DFT results

crystal	symmetry	method	result
La2CuGe6	Amm2	DFT (r2SCAN)	volume 21.5 Å³ per atom
MgAu4Al3	I4/mmm	DFT (r2SCAN)	stiffness matrix element C11 174 GPa; stiffness matrix element C12 86.2 GPa; stiffness matrix element C13 118 GPa; stiffness matrix element C33 135 GPa; stiffness matrix element C44 34.5 GPa; stiffness matrix element C66 6.8 GPa
BaAg10Ga2	Fmmm	DFT (r2SCAN)	interband contribution to ε2 at 3 eV 4.9; interband contribution to ε2 at 5 eV 4.6
SrCu4F12	Im-3	DFT (r2SCAN)	CIELAB lightness 59; redness (a*) -13; b* 10; chroma (C*ab) 17